Simulation summary

Q: What does PBEsol (partly with r2SCAN force constants) + T-matrix and Boltzmann transport give for interstitial N in 4H-SiC (P63mc) (4H polytype, charge -1, no free-carrier scattering, 1e20 defects/cm³, averaged over directions) (remark: the same calculation in r2SCAN missed its lab check on dopants that give free carriers; the defect's scattering is probably a little low; from a small supercell, whose images affect the defect strongly)?
A: The lattice thermal conductivity at 300 K (with only the defect's force-constant change, as if it had no mass) is 166 W/(m K).

Q: What does PBEsol (partly with r2SCAN force constants) + T-matrix and Boltzmann transport give for a Ta substitutional (TaGe) in α-Ge (charge state +1, Ta relaxed off-center, resembling an interstitial–vacancy pair, free-carrier scattering neglected) (remark: the same calculation in r2SCAN missed its lab check on dopants that give free carriers; rough, as it's largely extrapolated to long waves; from a small supercell, whose images affect the defect strongly; the host's gap nearly or wholly closes in this functional; the force constants are rough; sensitive to a small gap between the defect's levels)?
A: The lattice thermal conductivity at 300 K (1e21 defects/cm³) is 6.93 W/(m K).

Q: What does HSE06 (partly with r2SCAN force constants) + T-matrix and Boltzmann transport give for a Mg dopant on a Sn site (MgSn) in tetragonal rutile SnO<sub>2</sub> (1 × 10²⁰ cm⁻³ defects in the -1 charge state, 1 unpaired electron each, excluding scattering by free carriers) (remark: the same calculation in r2SCAN missed its lab check on dopants that give free carriers; the defect's scattering is probably a little low; leaves out scattering by the defect's spin or reorientation; the change in the bonds probably reaches beyond the atoms calculated)?
A: The lattice thermal conductivity at 300 K (perpendicular to c) is 29.0 W/(m K) and the lattice thermal conductivity at 300 K (along c) is 41.9 W/(m K).

Task: estimate the r2SCAN + T-matrix and Boltzmann transport result for interstitial Zn in β-Si3N4 (P63/m) (neutral, 1e20 defects/cm³, averaged over directions) (remark: this method missed its lab check; this method makes the pure crystal's conductivity far too high; rough, as an atom is too loosely held to be harmonic).
Answer: lattice thermal conductivity at 300 K (with only the defect's force-constant change, as if it had no mass) 128 W/(m K)

Task: estimate the r2SCAN + T-matrix and Boltzmann transport result for interstitial Mg (Mg<sub>i</sub>) in c-BN (charge-neutral) (remark: this method missed its lab check).
Answer: lattice thermal conductivity at 300 K (1e17 defects/cm³) 810 W/(m K), lattice thermal conductivity at 300 K (1e18 defects/cm³) 775 W/(m K), lattice thermal conductivity at 300 K (1e19 defects/cm³) 578 W/(m K) and lattice thermal conductivity at 300 K (1e20 defects/cm³) 247 W/(m K)

Q: What does r2SCAN + T-matrix and Boltzmann transport give for Ce on Ga's site in wurtzite GaN (P63mc) (charge +1, no free-carrier scattering, 1e20 defects/cm³, averaged over directions) (remark: this method missed its lab check on dopants that give free carriers; the defect's scattering is probably a little low)?
A: The lattice thermal conductivity at 300 K (free paths limited by boundaries to 20 nm) is 16.3 W/(m K), the lattice thermal conductivity at 300 K (free paths limited by boundaries to 100 nm) is 34.7 W/(m K) and the lattice thermal conductivity at 300 K (free paths limited by boundaries to 1000 nm) is 57.1 W/(m K).

Q: What does HSE06 (partly with r2SCAN force constants) + T-matrix and Boltzmann transport give for a Co dopant on a Zn site (CoZn) in wurtzite ZnO (charge q = 0, 2S = 3, n<sub>def</sub> = 1×10²⁰ cm⁻³, direction-averaged) (remark: the same calculation in r2SCAN missed its lab check; leaves out scattering by the defect's spin or reorientation; the change in the bonds probably reaches beyond the atoms calculated)?
A: The lattice thermal conductivity at 300 K (with only the defect's mass change) is 54.0 W/(m K) and the lattice thermal conductivity at 300 K (with only the defect's force-constant change) is 54.0 W/(m K).

Task: estimate the r2SCAN + T-matrix and Boltzmann transport result for interstitial F (F<sub>i</sub>) in monoclinic HfO<sub>2</sub> (q = -1, without phonon-carrier scattering, orientational average) (remark: this method missed its lab check on dopants that give free carriers; the defect's scattering is probably a little low; the host's anharmonic force constants fit less well than usual).
Answer: lattice thermal conductivity at 300 K (1e17 defects/cm³) 13.0 W/(m K), lattice thermal conductivity at 300 K (1e18 defects/cm³) 13.0 W/(m K), lattice thermal conductivity at 300 K (1e19 defects/cm³) 12.6 W/(m K), lattice thermal conductivity at 300 K (1e20 defects/cm³) 10.4 W/(m K) and lattice thermal conductivity at 300 K (1e21 defects/cm³) 5.46 W/(m K)

Task: estimate the r2SCAN + T-matrix and Boltzmann transport result for a Cr dopant on a Ga site (CrGa) in β-Ga<sub>2</sub>O<sub>3</sub> (octahedral Ga site, charge state +1, 2 unpaired electrons, no free-carrier scattering, 1×10²⁰ cm⁻³, direction-averaged) (remark: this method missed its lab check on dopants that give free carriers; the defect's scattering is probably a little low; leaves out scattering by the defect's spin or reorientation; the change in the bonds probably reaches beyond the atoms calculated).
Answer: lattice thermal conductivity at 300 K (free paths limited by boundaries to 20 nm) 5.66 W/(m K), lattice thermal conductivity at 300 K (free paths limited by boundaries to 100 nm) 9.10 W/(m K) and lattice thermal conductivity at 300 K (free paths limited by boundaries to 1000 nm) 13.8 W/(m K)

Q: What does HSE06 (partly with r2SCAN force constants) + T-matrix and Boltzmann transport give for a C dopant on a Te site (CTe) in ZnTe (F-43m) (q = -2, n<sub>def</sub> = 1 × 10²⁰ cm⁻³, no scattering by free carriers) (remark: the same calculation in r2SCAN missed its lab check on dopants that give free carriers; the defect's scattering is probably a little low)?
A: The lattice thermal conductivity at 300 K (with only the defect's force-constant change) is 11.9 W/(m K).

Q: What does r2SCAN + T-matrix and Boltzmann transport give for a Mn dopant on an In site (MnIn) in cubic In<sub>2</sub>O<sub>3</sub> (In(C2) site, +1 charge state, 3 unpaired electrons, without free-carrier scattering, defect density 1×10^20 cm^-3) (remark: this method missed its lab check on dopants that give free carriers; the defect's scattering is probably a little low; leaves out scattering by the defect's spin or reorientation)?
A: The lattice thermal conductivity at 300 K (free paths limited by boundaries to 20 nm) is 3.54 W/(m K), the lattice thermal conductivity at 300 K (free paths limited by boundaries to 100 nm) is 5.87 W/(m K) and the lattice thermal conductivity at 300 K (free paths limited by boundaries to 1000 nm) is 9.92 W/(m K).

Q: What does r2SCAN + T-matrix and Boltzmann transport give for zinc vacancies in zinc-blende ZnSe (charge state -2, free-carrier scattering neglected) (remark: this method missed its lab check on dopants that give free carriers; the defect's scattering is probably a little low; a lower structure may have been missed; this charge state may not be the stable one)?
A: The lattice thermal conductivity at 300 K (1e17 defects/cm³) is 18.2 W/(m K), the lattice thermal conductivity at 300 K (1e18 defects/cm³) is 18.0 W/(m K), the lattice thermal conductivity at 300 K (1e19 defects/cm³) is 16.6 W/(m K), the lattice thermal conductivity at 300 K (1e20 defects/cm³) is 11.3 W/(m K) and the lattice thermal conductivity at 300 K (1e21 defects/cm³) is 4.75 W/(m K).

Task: estimate the r2SCAN + T-matrix and Boltzmann transport result for an I substitutional (ISi) in diamond cubic Si (charge state +2, 1 unpaired electron, free-carrier scattering neglected) (remark: this method missed its lab check on dopants that give free carriers; leaves out scattering by the defect's spin or reorientation; rough, as it's largely extrapolated to long waves).
Answer: lattice thermal conductivity at 300 K (1e21 defects/cm³) 17.0 W/(m K)

Task: estimate the HSE06 (partly with r2SCAN force constants) + T-matrix and Boltzmann transport result for a B dopant on an In site (BIn) in ZnInGaO<sub>4</sub> (R3m) (ordered supercell, q = +3, 1 unpaired electron, off-site B, no phonon–carrier scattering, 1×10²⁰ cm⁻³, direction-averaged) (remark: the same calculation in r2SCAN missed its lab check on dopants that give free carriers; leaves out scattering by the defect's spin or reorientation; the real, disordered material conducts heat much less well).
Answer: lattice thermal conductivity at 300 K (with only the defect's mass change) 22.8 W/(m K)

Q: What does r2SCAN + T-matrix and Boltzmann transport give for interstitial Ni in alpha-Al2O3 (R-3c) (neutral, 1e20 defects/cm³) (remark: this method missed its lab check)?
A: The lattice thermal conductivity at 300 K (perpendicular to c) is 24.9 W/(m K) and the lattice thermal conductivity at 300 K (along c) is 26.3 W/(m K).

Task: estimate the r2SCAN + T-matrix and Boltzmann transport result for interstitial Si (Si<sub>i</sub>) in cubic BAs (charge-neutral) (remark: this method missed its lab check; its structure depends on the supercell's size).
Answer: lattice thermal conductivity at 300 K (1e17 defects/cm³) 1410 W/(m K), lattice thermal conductivity at 300 K (1e18 defects/cm³) 1100 W/(m K), lattice thermal conductivity at 300 K (1e19 defects/cm³) 405 W/(m K) and lattice thermal conductivity at 300 K (1e20 defects/cm³) 88.6 W/(m K)